DFT results

In the lab, Mg2Ge (Fm-3m) shows an electronic permittivity of 13.9. At the HSE06+D3 level, antifluorite Mg2Ge shows a high-frequency dielectric constant of 12.8.